{"compound": "orthorhombic Hf1 In4 Mg2", "space_group": "Cmmm, No. 65", "method": "r²SCAN", "Fermi-level density of states [per eV per atom]": 0.36}